First-principles data

| Compound | System | Functional | Remark | Result |
|---|---|---|---|---|
| SiMe3(NHSiMe3) adsorbed on β-Si3N4(0001) with 6.0 OH and 6.0 NH per nm² | molecular adsorption, coverage 0.67 nm⁻² | HSE06-D3//r2SCAN+rVV10 | not checked against measurements; the surface is metastable, as it has a lower form | adsorbate binding energy E<sub>b</sub> (more negative = stronger binding) -0.94 eV |
| an isolated pair of neutral Fe and Sr atoms | lowest electronic state found, relative to the separate atoms | scalar-relativistic Hartree-Fock | not checked against measurements | interaction energy at a separation of 0.6 Å 912.6 eV; interaction energy at a separation of 0.7 Å 536.0 eV; interaction energy at a separation of 0.8 Å 309.3 eV; interaction energy at a separation of 0.9 Å 182.9 eV; interaction energy at a separation of 1 Å 113.4 eV; interaction energy at a separation of 1.1 Å 73.52 eV |
| c-In<sub>2</sub>O<sub>3</sub> | fluorine-for-oxygen substitution, C1 geometry, q = +1 | HSE06 at r2SCAN's lattice | - | mean F–In distance (defect F to 2 In neighbours) 2.263 Å |
| otherwise Cl-covered Si(001)-2×1 | reaction NH3(g) → NH2* + H* (dissociative adsorption) at the two atoms of one dimer (bare Si and bare Si), 2.36 nm² cell | transition-state theory on r2SCAN+rVV10 | this method missed its lab check on barriers | log_10 k(400 °C) for barrier crossing by the adsorbed reactant (k in s⁻¹) 6.3; log_10 k(600 °C) for barrier crossing by the adsorbed reactant (k in s⁻¹) 7.9; log_10 k(800 °C) for barrier crossing by the adsorbed reactant (k in s⁻¹) 8.8; log_10 k(1000 °C) for barrier crossing by the adsorbed reactant (k in s⁻¹) 9.5 |